First-principles data

According to DFT (PBEsol), the band of the umbrella of GeH3 bonded to Ge (one mode per cell) at the reacting site after the step GeH4(g) → GeH3* + H* (at neighbouring atoms of two dimers in one row (bare Ge and bare Ge)) on clean Si(001)-2×1 (2.4 nm² cell) (remark: the product may have lower forms) has a ν̃_harm of 726 1/cm.